{"compound": "Ga3Ag8", "space_group": "C2/m", "method": "MACE-MPA-0 (machine-learned potential)", "mean atomic volume [Å³/atom]": 17.6}
{"compound": "ZnCa4Sr3", "space_group": "P4/mmm", "method": "PET-MAD-S 1.6 (machine-learned potential)", "mean atomic volume [Å³/atom]": 42.3}
{"compound": "SnPb2MgSe2S2", "space_group": "P21/m", "method": "GGA-PBEsol", "mean atomic volume [Å³/atom]": 24.6}
{"compound": "Zn3Ca2Ge", "space_group": "Pmc21", "method": "PET-OMat-S (machine-learned potential)", "mean atomic volume [Å³/atom]": 21.2}
{"compound": "Ac4Cu4O4SeS3", "space_group": "I4mm", "method": "MACE-MPA-0 (machine-learned potential)", "mean atomic volume [Å³/atom]": 19.1}
{"compound": "KLi2VO4", "space_group": "I-42m", "method": "GGA-PBEsol", "mean atomic volume [Å³/atom]": 12.3}
{"compound": "ordered Hg0.5Zn0.5Se0.5Te0.5", "space_group": "Pmn21", "method": "Stillinger-Weber (force field)", "mean atomic volume [Å³/atom]": 27.8}
{"compound": "TiTa3C4", "space_group": "R-3m", "method": "r²SCAN", "mean atomic volume [Å³/atom]": 10.9}